First-principles data

[DD-r²SCAN] beta-trisilicon tetranitride, tin on the silicon site, in its lowest form at each charge (remark: not checked against measurements): Ω_rel for q = -2 with E_F at the valence-band maximum = 10.0 Å^3, relaxation volume in charge state -2 with the Fermi level at the conduction band minimum = 5.5 Å^3, gradient of formation energy against tensile biaxial strain, (001) plane, charge -2, p-type limit (E_F at VBM) = -361 meV/%, rate of change of the formation energy with uniaxial-stress tensile strain along [100], q = -2, Fermi energy at the valence band edge, lowest value over orientations = -254 meV/%, strain coefficient of the formation energy (tension positive) for uniaxial loading along [100] with free lateral relaxation, most positive over orientations, charge -2, Fermi level at E_V = 30 meV/%
[optB88-vdW//PBE0-D3(BJ)] gas-phase reaction CH2CHCHCCH2 → CH2CCHCCH + H2 (remark: the same calculation in ωB97M-V missed its lab check on main-group barriers): one-step enthalpy of activation, 298 K = 315.6 kJ/mol
[optB88-vdW//rev-vdW-DF2] adsorbed BH3 on Mo(111) (remark: the same calculation in rev-vdW-DF2 missed its lab check on binding energies): harmonic ΔG_ads at 200 °C, 10 Pa = -1.47 eV, harmonic ΔG_ads at 300 °C, 10 Pa = -1.22 eV, harmonic ΔG_ads at 400 °C, 10 Pa = -0.98 eV
[r²SCAN+rVV10] wurtzite-phase Ga0.67Sc0.33N (0001) layer between two grounded Nb-terminated NbN (111) contacts, 8 cation planes thick, ordered alloy with zigzag chains of the rarer cation, rock-salt NbN strained to fit the film, abrupt single-domain model, at the interface that the polarization points away from (remark: not checked against measurements; the electrode is strained by up to 6.2%): areal density of N(film)–Nb(electrode) contacts = 10.6 per nm², minimum N(film)–Nb(electrode) interatomic distance d_min = 2.08 Å, average N(film)–Nb(electrode) contact distance = 2.11 Å, areal density of Sc(film)–Nb(electrode) contacts = 10.6 per nm², minimum Sc(film)–Nb(electrode) interatomic distance d_min = 3.18 Å, average Sc(film)–Nb(electrode) contact distance = 3.19 Å
[B2GP-PLYP-D3(BJ)//ωB97X-D3(BJ)] the gas-phase dissociative ionization e⁻ + Ru(acac)2(CO) → Ru(acac)(CO)⁺ + acac + 2 e⁻, acac: acetylacetonato (remark: not checked against measurements): thermochemical threshold at 0 K = 11.20 eV
[LAK + Boltzmann transport with a constant mean free path] NiSbS in P213, r2SCAN structure (remark: the same calculation in r2SCAN missed its lab check; the mean Hall coefficient's sign depends on the scattering that is assumed; may not be converged): low-field Hall coefficient R_0 at T = 295 K = 4.92 ×10⁻¹⁰ m³/C
[LAK on r²SCAN geometries] a-InGaZnO4 (cooling rate 270 K/ps), O atom (bonded to 2 In and 2 Zn; 3.88 Å from the defect) at interstitial H (charge -1; as a hydroxyl; nearest metals In at 2.5 Å, In at 2.5 Å, In at 2.8 Å, Zn at 2.8 Å and In at 3.0 Å) (remark: such values missed their lab check; a learned potential made the glass; metals trap two of the electrons, and in HSE06 such forms are almost never as stable as charge +1): ¹⁷O NMR quadrupolar coupling parameter C_Q = 3.28 MHz
[r²SCAN on HSE06 geometries] alpha-aluminum(III) oxide, interstitial copper, charge +2, spin 1/2, about Ci symmetry, nucleus: O with 4 Al at 1.89 to 2.08 Å and 1 Cu at 2.06 Å, 2.06 Å from the atom with the most spin, mean of 2 alike (remark: in a test radical the isotropic part was over 25% off the all-electron value): ¹⁷O isotropic hyperfine coupling constant = 4.87 MHz, ¹⁷O dipolar hyperfine coupling T (A∥ = a_iso + 2T) = -0.52 MHz
[LAK + defect scattering theory] osmium monosilicide in Pm-3m, oxygen displaced off-center from the osmium lattice site (remark: not checked against measurements; may not be converged with the cell's size; spin-orbit coupling would change it): dilute-limit defect resistivity per at.% = 12.1 μΩ cm per at.%
[HSE06] hexagonal lanthanum sesquioxide in P-3m1, interstitial silver (remark: a further charge may be stable; a lower state may be missing; this method missed its lab check): maximum stable charge state, q_max = 3 e, lower limit of the stable charge states = -1 e
[r²SCAN+rVV10] alpha-cristobalite SiO2 (101) surface bearing 4.9 F per square nanometre, etch step (*O)2SiF2 + HF(g) + H2O(g) → (*O)SiF3 + *OH + H2O(g) (HF breaking the Si-O back bond, with H2O as the proton's relay; once the site has reacted with 1 HF), 1.63 nm² cell: r(Si–F) for the newly formed bond, product = 1.58 Å, r(O–H) for the newly formed bond, product = 0.96 Å
[LC-ωPBE-D3(BJ)/SMD//B3LYP-D4] cleavage of the Si–N bond of the silicon nitride cluster model SiF3-N(SiH3)2 by HF in aqueous solution, 3 further explicit waters, etchant at 1 mol/L, associative path (remark: this method missed its lab check): ΔG(INT3, adduct) vs. separated reactants at 25 °C = -34.5 kJ/mol, ΔG_TS4 relative to the sum of the isolated reactants (Si-N scission, T = 25 °C) = -16.5 kJ/mol, ΔG of the product complex vs. separated reactants (25 °C) = -38.2 kJ/mol
[PBE0-D3(BJ)//ωB97X-D3(BJ)] gas-phase MoBr4···AlH(CH3)2 adduct formed prior to ligand exchange to MoHBr3 and Al(CH3)2Br, triplet (remark: not checked against measurements): ΔH(298 K) relative to separated reactants = -45.0 kJ/mol
[rev-vdW-DF2] gaseous Al(NH3)Cl3, from the crystal with space group Pbca, 8 formula units per primitive cell: net dipole moment = 6.17 D, lowest normal-mode frequency (harmonic) = 59 cm^-1, average aluminum–chlorine bond length = 2.121 Å, average aluminum–nitrogen bond length = 2.005 Å
[B3LYP-D4/C-PCM] second transition state in the aqueous oxidation of the Si-Si bond of Si(GeH3)2(OH)-SiH3 (a cluster model of SiGe) by H2O2, 3 further explicit waters, etchant at 1 mol/L, multistep oxidation; at this point: Si-O forms, Si-Si breaks, O-O breaks and H transfer: Si–Si(leaving group) distance = 2.417 Å, magnitude of the imaginary wavenumber = 444 cm^-1
[PBEsol + Landauer transport] chlorine replacing aluminum at a Σ5 (210)[001] symmetrical tilt boundary in CsCl-structured NiAl, 2.73 solute atoms per nm² (remark: the same calculation in r2SCAN missed its lab check on pure metals' clean boundaries; may not be converged): change in specific resistance relative to the clean grain boundary = 0.134 fΩ m², AR = 0.917 fΩ m², average electron reflection coefficient = 48.4 %, areal Landauer conductance = 0.5277 ×10¹⁵ S/m²
[HSE06] an O vacancy near the interface of SiO2 on Si(001) (model 3), 5.6 Å into the amorphous SiO2 from interface 1, at a site bonded to 2 Si (remark: one site in one model; not converged with the cell's size; this method missed its lab check): U_eff = E(q+1) + E(q−1) − 2E(q) at q = +1 = -1.76 eV
[transition-state theory on r²SCAN+rVV10] bare ruthenium(0001), reaction Ru(EtCp)(NC4H4) → Ru(EtCp)* + NC4H4* (Ru(EtCp)(NC4H4) = (ethylcyclopentadienyl)(pyrrolyl)ruthenium) at a full inhibitor layer of butanethiol (bound by BuSH → C4H9S* + ½ H2; 5.7 per nm²), 1.57 nm² cell, gas at 10 Pa (remark: not checked against measurements; from a constrained structure, not a true saddle; the inhibitors move aside, over an unknown barrier; with estimated vibrations): log10 of the first-order pre-exponential factor for reaction of the adsorbed species in s⁻¹ at 250 °C = 12.9, log10 of the forward rate constant from the adsorbed state (s⁻¹) at 250 °C = -41.5
[rev-vdW-DF2] hydroxylated monoclinic HfO2(-111), with 2.3 terminal OH and 2.3 bridging OH per nm², band of the bend of OH bonded to two Hf (the higher in wavenumber of 2 such; one mode per cell) at the reacting site before the step OH* + aniline → NHPh* + H2O, 1.3 nm² cell (remark: not checked against measurements): infrared band strength per cell for out-of-plane polarisation = 0.2 km/mol
[r2SCAN] Si in Fd-3m, cleavage through a sheet of Ge on Si sites in the (111) plane, 1.95 Ge per nm² or 1 per 4 primitive cells of the plane, neutral cell, cut between atomic planes 2.36 Å apart, with Ge in the crystal before cleaving (remark: on a k-mesh that may miss the band edges): calculated band gap including any defect levels = 0.80 eV
[RPBE//rev-vdW-DF2] the reaction MoNCl3* → MoNCl2* + Cl* on Mo/N-terminated β-Mo2N(001) (remark: this method puts whole depositions too far uphill): reaction energy at infinite separation of the adsorbed species = 0.12 eV
[r2SCAN] B-doped wurtzite AlN with B on 2.08% of cation sites, stress-free, one quasi-random Al47BN48 cell: longitudinal wave velocity along the c axis at constant electric displacement = 11.22 km s⁻¹
[ωB97M-V//ωB97X-D3(BJ)] gaseous IrMe2⁺, triplet, cation of: dimethyliridium (remark: the singlet is spin-contaminated, so the true gap is probably about twice this): triplet-to-singlet electronic energy change = 0.23 eV
[optB88-vdW//r²SCAN+rVV10] bare copper(111), reaction SiMe2(tBu)(NMe2) → C8H20NSi* + H* (by C-H scission; SiMe2(tBu)(NMe2) = (tert-butyl)(dimethylamino)dimethylsilane), 0.88 nm² cell (remark: not checked against measurements): energy change of reaction from isolated reactants to adsorbed products = 0.01 eV